{"formula": "the aqueous reaction H2O2 + H16Ge10O2 (SMILES [OH][Ge]1([OH])[GeH]2[GeH2][GeH]3[GeH2][GeH]([GeH2]2)[GeH2][GeH]1[GeH2]3) → H2O + H16Ge10O3 (SMILES [OH][Ge]1([OH])[O][GeH]2[GeH2][GeH]3[GeH2][GeH]([GeH2]2)[GeH2][GeH]1[GeH2]3)", "case": "undissociated molecules at 1 mol/L in pure water, no explicit solvent", "xc": "LC-ωPBE-D3(BJ)/SMD//B3LYP-D4", "remark": "checked against only a few measurements", "change in Gibbs energy on reaction at 25 °C [kJ/mol]": -358.0}
{"formula": "monoclinic HfO2", "sg": "P21/c, No. 14", "case": "(Y_Hf + Li_i) complex, charge -1, spin 1/2, about C1 symmetry, nucleus: Hf with 7 O at 2.05 to 2.23 Å, 3.31 Å from the atom with the most spin", "xc": "DD-PBE0 on HSE06 geometries", "remark": "hardly checked against measurements for such a metal; this charge is never the stable one; the orbital term is left out, and may be large; the isotropic part lacks core polarization", "isotropic hyperfine coupling constant of ¹⁷⁷Hf [MHz]": 16.9, "¹⁷⁷Hf anisotropic hyperfine parameter b (A∥ = a + 2b) [MHz]": -0.88}
{"formula": "Al2Cu", "sg": "I4/mcm, No. 140", "case": "indium atoms randomly occupying aluminum lattice sites, 37% of Al sites, equivalent to 24.8 per 100 total lattice sites", "xc": "DFT-PBEsol", "shortest In–In distance [Å]": 2.85, "closest In···Cu contact [Å]": 2.60, "closest In···Al contact [Å]": 2.78, "shortest Cu–Cu distance [Å]": 2.43, "closest Cu···Al contact [Å]": 2.48, "shortest Al–Al distance [Å]": 2.68}
{"formula": "zinc-blende SiGe", "case": "(B_Ge + F_i) complex, an ordered alloy, charge -1, spin 1/2, about Cs symmetry, nucleus: F with 1 Si at 1.65 Å, part of the defect, 2.24 Å from the atom with the most spin", "xc": "hybrid DFT (HSE06)", "remark": "this charge is never the stable one; probably depends on the cell's size; in a test radical the isotropic part was over 25% off the all-electron value", "¹⁹F isotropic hfc constant [MHz]": 420, "¹⁹F dipolar hyperfine coupling T (A∥ = A_iso + 2T) [MHz]": 20.9}